* Be5Se2Te3 [C2]: r2SCAN ρ 4.78 g/cc, energy above the convex hull of competing phases 28 meV/atom, cohesive energy (E_coh) 3.71 eV per atom